DFT results

Mg8ZnN6 (P63/mcm), Na_Zn; the study of a defect (r2SCAN, against HSE06's band edges); defect formation enthalpy at mid-gap EF under the growth conditions most favourable to the defect: 3.78 eV